Computed values

half-Heusler CoNbSb (F-43m) / r2SCAN / highest magnetic moment on any atom 0.62 Bohr magnetons / spontaneous magnetization 0.22 T / absolute spin polarisation at the Fermi level 92 % / energy by which FM order is favored over the best competing order 21 meV per magnetic atom